First-principles data

- extra Rh atom in amorphous SiO2 with one OH group per six Si, q = +1 e, averaged over the simulation cells: DFT (r2SCAN) (remark: not checked against measurements; the glass is a bond-switching model) effective migration barrier over 10 Å, measured from the lowest site 0.88 eV
- interstitial Rh atom in amorphous hydrogenated silicon nitride, a-SiN:H, containing 20 at.% H, q = 0 e, averaged over the simulation cells: DFT (r2SCAN) (remark: not checked against measurements; the glass is a bond-switching model; a lower path may be missing; the guest binds to a flaw of the glass in some cells) effective migration barrier over 10 Å, measured from the lowest site 2.10 eV
- an extra Rh atom in amorphous Si4O5N2, charge 0, mean over cells: PBEsol on r2SCAN geometries (remark: not checked against measurements; a learned potential made the glass) effective migration barrier over 10 Å, measured from the lowest site 2.59 eV
- single Ga impurity atom in glassy SiOₓ with x = 1.75, q = +1 e, averaged over the simulation cells: HSE06 on r2SCAN geometries (remark: not checked against measurements; the glass is a bond-switching model) effective migration barrier over 10 Å, measured from the lowest site 0.65 eV
- extra Sb atom in organosilicate glass (SiCOH) with one methyl group to three Si, q = 0 e, averaged over the simulation cells: DFT (r2SCAN) (remark: not checked against measurements; the glass is a bond-switching model) effective migration barrier over 10 Å, measured from the lowest site 2.22 eV
- interstitial Rh in amorphous TeO2, q = 0 e, averaged over the simulation cells: r2SCAN+rVV10 on r2SCAN geometries (remark: not checked against measurements; a learned potential made the glass; a lower path may be missing) effective migration barrier over 10 Å, measured from the lowest site 2.09 eV
- interstitial Ni solute atom in amorphous Si:H with c_H = 10 at.%, q = 0 e, averaged over the simulation cells: PBEsol on r2SCAN geometries (remark: not checked against measurements; a learned potential made the glass; a saddle is unconfirmed) effective migration barrier over 10 Å, measured from the lowest site 1.06 eV
- rhodium interstitial in hydrogenated SiCN glass, 21 at.% hydrogen, q = +1 e, averaged over the simulation cells: DFT (r2SCAN) (remark: not checked against measurements; the glass is a bond-switching model; the guest binds to a flaw of the glass in some cells; may be too low, as a lower state was found) effective migration barrier over 10 Å, measured from the lowest site 3.57 eV
- interstitial Ag in amorphous Si4O5N2, q = 0 e, averaged over the simulation cells: r2SCAN+rVV10 on r2SCAN geometries (remark: not checked against measurements; a learned potential made the glass; charge or spin leaves the guest in some cells) effective migration barrier over 10 Å, measured from the lowest site 1.92 eV
- interstitial Co in amorphous TiSi2O6, q = 0 e, averaged over the simulation cells: DFT (r2SCAN) (remark: not checked against measurements; a learned potential made the glass; charge or spin leaves the guest in some cells) effective migration barrier over 10 Å, measured from the lowest site 0.97 eV
- interstitial Ru in amorphous As2Se3, q = 0 e, averaged over the simulation cells: HSE06 on r2SCAN geometries (remark: not checked against measurements; a learned potential made the glass; the guest binds to a flaw of the glass in some cells; a lower path may be missing) effective migration barrier over 10 Å, measured from the lowest site 2.74 eV
- an extra Ga atom in amorphous LaAlO3, charge +3, mean over cells: r2SCAN+rVV10 on r2SCAN geometries (remark: not checked against measurements; a learned potential made the glass; a lower path may be missing; the glass settles at the lowest site, which raises the barrier) effective migration barrier over 10 Å, measured from the lowest site 3.40 eV
- an extra Mn atom in porous organosilicate glass (SiCOH) with two methyl groups to three Si, charge 0, mean over cells: PBEsol on r2SCAN geometries (remark: not checked against measurements; the glass is a bond-switching model) effective migration barrier over 10 Å, measured from the lowest site 1.56 eV